At the HSE06 on r2SCAN geometries level, an O vacancy holding one H (charge 0; as H on metal; the missing O was bonded to 3 In; nearest metals In at 2.1 Å, In at 2.1 Å, In at 2.2 Å, Zn at 2.9 Å and Ga at 3.5 Å) in non-crystalline InGaZnO₄ formed by cooling at 3 kelvin per picosecond (remark: not checked against measurements; a learned potential made the glass; it may ionize in a larger cell; this form is never the stable one in HSE06) shows a standard deviation of the complete electron paramagnetic resonance line shape from hyperfine coupling to indium, gallium and hydrogen nuclei of 165.5 mT, a standard deviation of the full EPR spectrum due to In, Ga and H hyperfine splittings excluding the largest-contributing nucleus of 105.8 mT and a participation ratio (PR) of the spin density as a fraction of a roughly 170-atom cell of 0.080.